{"formula": "V6PdGa", "sg": "Pm-3", "xc": "DFT-r2SCAN", "volume-normalized absorption cross section of a small nanosphere in water (400–700 nm) [μm²/μm³]": 11, "volume-normalized absorption cross section of a small nanosphere in water (700–1350 nm) [μm²/μm³]": 3.1}
{"formula": "ZrPt4", "sg": "Imma", "xc": "DFT-r2SCAN", "volume-normalized absorption cross section of a small nanosphere in water (400–700 nm) [μm²/μm³]": 9.8, "volume-normalized absorption cross section of a small nanosphere in water (700–1350 nm) [μm²/μm³]": 3.5}
{"formula": "AgCu3Se3 (silver copper selenide)", "sg": "R-3", "xc": "DFT-r2SCAN", "volume-normalized absorption cross section of a small nanosphere in water (400–700 nm) [μm²/μm³]": 17, "volume-normalized absorption cross section of a small nanosphere in water (700–1350 nm) [μm²/μm³]": 19}
{"formula": "intermetallic Sc3Zr4Al", "sg": "Immm", "xc": "DFT-r2SCAN", "volume-normalized absorption cross section of a small nanosphere in water (400–700 nm) [μm²/μm³]": 14, "volume-normalized absorption cross section of a small nanosphere in water (700–1350 nm) [μm²/μm³]": 5.1}
{"formula": "intermetallic YSc5Ni4", "sg": "P4/mmm", "xc": "DFT-r2SCAN", "volume-normalized absorption cross section of a small nanosphere in water (400–700 nm) [μm²/μm³]": 21, "volume-normalized absorption cross section of a small nanosphere in water (700–1350 nm) [μm²/μm³]": 8.6}
{"formula": "Y2Ir5InSi2", "sg": "P4/mbm", "xc": "DFT-r2SCAN", "volume-normalized absorption cross section of a small nanosphere in water (400–700 nm) [μm²/μm³]": 18, "volume-normalized absorption cross section of a small nanosphere in water (700–1350 nm) [μm²/μm³]": 3.7}
{"formula": "TiTaSi2Sb2", "sg": "P4mm", "xc": "DFT-r2SCAN", "volume-normalized absorption cross section of a small nanosphere in water (400–700 nm) [μm²/μm³]": 7.1, "volume-normalized absorption cross section of a small nanosphere in water (700–1350 nm) [μm²/μm³]": 3.9}
{"formula": "intermetallic Sr2Ru2Ga3", "sg": "C2/m", "xc": "DFT-r2SCAN", "volume-normalized absorption cross section of a small nanosphere in water (400–700 nm) [μm²/μm³]": 21, "volume-normalized absorption cross section of a small nanosphere in water (700–1350 nm) [μm²/μm³]": 5.9}
{"formula": "intermetallic Nb6PtSn", "sg": "Pm-3", "xc": "DFT-r2SCAN", "volume-normalized absorption cross section of a small nanosphere in water (400–700 nm) [μm²/μm³]": 11, "volume-normalized absorption cross section of a small nanosphere in water (700–1350 nm) [μm²/μm³]": 2.8}
{"formula": "intermetallic Ca2Ir", "sg": "C2/m", "xc": "DFT-r2SCAN", "volume-normalized absorption cross section of a small nanosphere in water (400–700 nm) [μm²/μm³]": 20, "volume-normalized absorption cross section of a small nanosphere in water (700–1350 nm) [μm²/μm³]": 6.8}
{"formula": "Y3Pd7Ge2 (yttrium palladium germanide)", "sg": "I4/mmm", "xc": "DFT-r2SCAN", "volume-normalized absorption cross section of a small nanosphere in water (400–700 nm) [μm²/μm³]": 16, "volume-normalized absorption cross section of a small nanosphere in water (700–1350 nm) [μm²/μm³]": 5.4}
{"formula": "ZnP", "sg": "P-1", "xc": "DFT-r2SCAN", "volume-normalized absorption cross section of a small nanosphere in water (400–700 nm) [μm²/μm³]": 4.4, "volume-normalized absorption cross section of a small nanosphere in water (700–1350 nm) [μm²/μm³]": 1.2}
{"formula": "intermetallic LaAgAl", "sg": "C2/m", "xc": "DFT-r2SCAN", "volume-normalized absorption cross section of a small nanosphere in water (400–700 nm) [μm²/μm³]": 22, "volume-normalized absorption cross section of a small nanosphere in water (700–1350 nm) [μm²/μm³]": 5.9}
{"formula": "intermetallic EuPdCd", "sg": "Pnma", "xc": "DFT-r2SCAN", "volume-normalized absorption cross section of a small nanosphere in water (400–700 nm) [μm²/μm³]": 24, "volume-normalized absorption cross section of a small nanosphere in water (700–1350 nm) [μm²/μm³]": 6.1}
{"formula": "intermetallic In6Ga3Sn", "sg": "R32", "xc": "DFT-r2SCAN", "volume-normalized absorption cross section of a small nanosphere in water (400–700 nm) [μm²/μm³]": 5.0, "volume-normalized absorption cross section of a small nanosphere in water (700–1350 nm) [μm²/μm³]": 1.5}
{"formula": "intermetallic HfGa12", "sg": "Im-3", "xc": "DFT-r2SCAN", "volume-normalized absorption cross section of a small nanosphere in water (400–700 nm) [μm²/μm³]": 5.5, "volume-normalized absorption cross section of a small nanosphere in water (700–1350 nm) [μm²/μm³]": 1.4}
{"formula": "intermetallic ZnIn12Bi3", "sg": "P4/mmm", "xc": "DFT-r2SCAN", "volume-normalized absorption cross section of a small nanosphere in water (400–700 nm) [μm²/μm³]": 6.3, "volume-normalized absorption cross section of a small nanosphere in water (700–1350 nm) [μm²/μm³]": 1.4}
{"formula": "InZrTe2", "sg": "R3m", "xc": "r2SCAN+rVV10", "volume-normalized absorption cross section of a small nanosphere in water (400–700 nm) [μm²/μm³]": 13, "volume-normalized absorption cross section of a small nanosphere in water (700–1350 nm) [μm²/μm³]": 6.4}
{"formula": "intermetallic Ti3Nb3Pt2", "sg": "R32", "xc": "DFT-r2SCAN", "volume-normalized absorption cross section of a small nanosphere in water (400–700 nm) [μm²/μm³]": 12, "volume-normalized absorption cross section of a small nanosphere in water (700–1350 nm) [μm²/μm³]": 2.7}
{"formula": "Ni2RhInB (nickel rhodium indium boride)", "sg": "P4/mmm", "xc": "DFT-r2SCAN", "volume-normalized absorption cross section of a small nanosphere in water (400–700 nm) [μm²/μm³]": 22, "volume-normalized absorption cross section of a small nanosphere in water (700–1350 nm) [μm²/μm³]": 5.5}
{"formula": "intermetallic FePt2", "sg": "I4/mmm", "xc": "DFT-r2SCAN", "volume-normalized absorption cross section of a small nanosphere in water (400–700 nm) [μm²/μm³]": 13, "volume-normalized absorption cross section of a small nanosphere in water (700–1350 nm) [μm²/μm³]": 3.3}
{"formula": "Ta6RhSb (tantalum rhodium antimonide)", "sg": "Pm-3", "xc": "DFT-r2SCAN", "volume-normalized absorption cross section of a small nanosphere in water (400–700 nm) [μm²/μm³]": 11, "volume-normalized absorption cross section of a small nanosphere in water (700–1350 nm) [μm²/μm³]": 3.0}
{"formula": "intermetallic CaMg15", "sg": "P-6m2", "xc": "DFT-r2SCAN", "volume-normalized absorption cross section of a small nanosphere in water (400–700 nm) [μm²/μm³]": 7.1, "volume-normalized absorption cross section of a small nanosphere in water (700–1350 nm) [μm²/μm³]": 1.1}
{"formula": "intermetallic PdPtCu2", "sg": "Cmmm", "xc": "DFT-r2SCAN", "volume-normalized absorption cross section of a small nanosphere in water (400–700 nm) [μm²/μm³]": 19, "volume-normalized absorption cross section of a small nanosphere in water (700–1350 nm) [μm²/μm³]": 4.2}
{"formula": "Pd2RuTe2", "sg": "Ibam", "xc": "DFT-r2SCAN", "volume-normalized absorption cross section of a small nanosphere in water (400–700 nm) [μm²/μm³]": 14, "volume-normalized absorption cross section of a small nanosphere in water (700–1350 nm) [μm²/μm³]": 5.0}
{"formula": "intermetallic Pd2Au3Bi4", "sg": "C2/m", "xc": "DFT-r2SCAN", "volume-normalized absorption cross section of a small nanosphere in water (400–700 nm) [μm²/μm³]": 14, "volume-normalized absorption cross section of a small nanosphere in water (700–1350 nm) [μm²/μm³]": 4.4}
{"formula": "Na2Ca2Ta3O10 (sodium calcium tantalum oxide)", "sg": "I4/mmm", "xc": "DFT-r2SCAN", "volume-normalized absorption cross section of a small nanosphere in water (400–700 nm) [μm²/μm³]": 1.9, "volume-normalized absorption cross section of a small nanosphere in water (700–1350 nm) [μm²/μm³]": 23}
{"formula": "DyCo2Ge2", "sg": "I4/mmm", "xc": "DFT-r2SCAN", "volume-normalized absorption cross section of a small nanosphere in water (400–700 nm) [μm²/μm³]": 17, "volume-normalized absorption cross section of a small nanosphere in water (700–1350 nm) [μm²/μm³]": 8.3}
{"formula": "PaCoGeH", "sg": "P-6m2", "xc": "DFT-r2SCAN", "volume-normalized absorption cross section of a small nanosphere in water (400–700 nm) [μm²/μm³]": 13, "volume-normalized absorption cross section of a small nanosphere in water (700–1350 nm) [μm²/μm³]": 2.9}
{"formula": "NiPd2As4 (nickel palladium arsenide)", "sg": "C2/m", "xc": "DFT-r2SCAN", "volume-normalized absorption cross section of a small nanosphere in water (400–700 nm) [μm²/μm³]": 13, "volume-normalized absorption cross section of a small nanosphere in water (700–1350 nm) [μm²/μm³]": 3.9}
{"formula": "hcp Re", "sg": "P63/mmc", "xc": "DFT-r2SCAN", "volume-normalized absorption cross section of a small nanosphere in water (400–700 nm) [μm²/μm³]": 9.4, "volume-normalized absorption cross section of a small nanosphere in water (700–1350 nm) [μm²/μm³]": 4.5}
{"formula": "LaNiIrSnP", "sg": "P4/nmm", "xc": "DFT-r2SCAN", "volume-normalized absorption cross section of a small nanosphere in water (400–700 nm) [μm²/μm³]": 13, "volume-normalized absorption cross section of a small nanosphere in water (700–1350 nm) [μm²/μm³]": 4.0}